First-principles data

SCAN predicts that NaLiTa2O6 (space group R3) (remark: doubtful: it includes the strain energy of another functional's geometry) has an enthalpy of mixing ΔH_mix from the R3c end members LiTaO₃ and NaTaO₃ of 17.4 meV per atom.